compound & symmetry & system & method & remark & result \\
\hline
monoclinic ZrO$_2$ & - & C–F complex (C$_{O}$–F$_{O}$), charge 0, spin 1/2, on the O site with 4 Zr at a mean 2.21 Å and the O site with 3 Zr at a mean 2.09 Å, about C1 symmetry, nucleus: Zr with 6 O at 2.07 to 2.33 Å and 1 C at 2.20 Å, 2.2 Å from the atom with the most spin & hybrid DFT (HSE06) & this charge is never the stable one & net spin on the atom (in its Voronoi cell) 0.003 electrons; net p spin on the atom (in its PAW sphere) 0.001 electrons; net d spin on the atom (in its PAW sphere) -0.002 electrons; net f spin on the atom (in its PAW sphere) 0.001 electrons \\
zinc-blende SiGe & F-43m & Sn on Ge's site next to a vacancy of Si, an ordered alloy, charge +1, spin 1/2, about Cs symmetry, nucleus: Si with 3 Ge at 2.39 to 2.44 Å and 1 Sn at 2.71 Å, 4.37 Å from the atom with the most spin, mean of 2 alike & hybrid DFT (HSE06) & sensitive to the k-mesh; rough, as it's sensitive to the k-mesh; the isotropic part lacks core polarization & isotropic ²⁹Si hyperfine coupling a -7.98 MHz; axial ²⁹Si hyperfine coupling b (A∥ = a + 2b) -1.77 MHz \\